Simulation summary

At the r²SCAN+D4 level, monoclinic Ta₂MoTe₆ (space group C2/m, monoclinic) shows a ΔEf of -0.38 eV atom⁻¹.